When ScFe (#221) is calculated with r²SCAN, the largest atomic moment is 2.69 μB, the magnetisation is 0.51 T and the size of the spin polarisation at Fermi level is 64 %.

We ran HSE06 on Li<sub>4</sub>TaCu<sub>3</sub>P<sub>4</sub> (#215) and found that its calculated band gap is 1.87 eV.

We ran r²SCAN on a (0 0 1)-oriented surface of VFeRuAl (#129) and found that its surface energy is 2.07 J/m2.

When a (0001)-oriented surface of AlB2-type ThNi<sub>2</sub> (spin-paired calculation) is calculated with r²SCAN, the surface energy is 1.64 J/m2.